First-principles data

Compound, Symmetry, Theory, Remark, Energy relative to the composition-weighted average of MnFe2Co and MnFe2Ni in their P4mm forms [meV per atom]
tetragonal NiCoFe4Mn2, P4mm, SevenNet-l3i5 (machine-learned potential), doubtful: it relaxed to a cell whose proportions differ from the given one's by over 8%, -1.037